Simulation summary

Calculations on a Zn atom (bonded to 4 O at 1.91 to 1.98 Å) in non-crystalline InGaZnO₄ formed by cooling at 3 kelvin per picosecond (defect-free, quenched sample 3) with HSE06 on r2SCAN geometries (remark: such values missed their lab check; a learned potential made the glass) yield a ⁶⁷Zn NMR quadrupolar coupling parameter C_Q of -17.9 MHz.

With HSE06 on r2SCAN geometries, we obtain for a Zn atom (bonded to 4 O; 2.79 Å from the defect) at interstitial H (charge -1; as H on metal; nearest metals Zn at 1.7 Å, Zn at 1.7 Å, In at 2.6 Å, Zn at 2.8 Å and Zn at 3.0 Å) in amorphous indium zinc oxide with an atomic In:Zn ratio of 1:3 (remark: such values missed their lab check; a learned potential made the glass; usually not the lowest form at this charge; includes a lasting rearrangement of the glass) a ⁶⁷Zn NMR quadrupolar coupling parameter C_Q of -16.2 MHz.